When an unsupported (001) nanosheet comprising 6 cationic layers of m-Hf0.5Zr0.5O2 (P21/c) (alternating Hf/Zr layers, coverage of 3 H2O per 27 Å² surface cell on each side) is calculated with r2SCAN+rVV10 (remark: not checked against measurements; some molecules are loosely bound and turn easily; sensitive to the arrangement of H), the interlayer spacing between cation layers 1 and 2 (numbered from the surface with the higher vacuum level) is 2.561 Å, the interlayer spacing between cation layers 2 and 3 (numbered from the surface with the higher vacuum level) is 2.576 Å, the interlayer spacing between cation layers 3 and 4 (numbered from the surface with the higher vacuum level) is 2.592 Å, the interlayer spacing between cation layers 4 and 5 (numbered from the surface with the higher vacuum level) is 2.597 Å and the interlayer spacing between cation layers 5 and 6 (numbered from the surface with the higher vacuum level) is 2.598 Å.
We ran r2SCAN+rVV10 on an antipolar Pbca HfO2 (100) slab in vacuum (6 cation layers) (indexing cell: 10.0 × 5.2 × 5.0 Å, surface substitution: O → 2 Cl, count on each face: 1 per 26 Å² cell) (remark: not checked against measurements) and found that its interlayer separation Δz between cation planes 1 and 2 (plane 1 at the surface, two-face average) is 2.314 Å, its interlayer separation Δz between cation planes 2 and 3 (plane 1 at the surface, two-face average) is 2.691 Å and its interlayer separation Δz between cation planes 3 and 4 (plane 1 at the surface, two-face average) is 2.303 Å.
We ran r2SCAN+rVV10 on a free-standing (010) slab of polar orthorhombic (Pca21) ZrO2 with 6 cation layers (polarization along c, HF adsorbed on both sides, 1 per side per 27 Å² surface cell) (remark: not checked against measurements) and found that its interlayer separation Δz between cation planes 1 and 2 (plane 1 at the surface, two-face average) is 2.325 Å, its interlayer separation Δz between cation planes 2 and 3 (plane 1 at the surface, two-face average) is 2.711 Å and its interlayer separation Δz between cation planes 3 and 4 (plane 1 at the surface, two-face average) is 2.344 Å.
When a free-standing slab model of the anatase (I41/amd) TiO2 (101) surface containing 4 cation layers (unpassivated) is calculated with r2SCAN+rVV10 (remark: not checked against measurements), the interlayer separation Δz between cation planes 1 and 2 (plane 1 at the surface, two-face average) is 3.511 Å and the interlayer separation Δz between cation planes 2 and 3 (plane 1 at the surface, two-face average) is 3.489 Å.